## Cl4 S2 Se8 in #1
r²SCAN+rVV10 results
calculated band gap Eg: 1.58 eV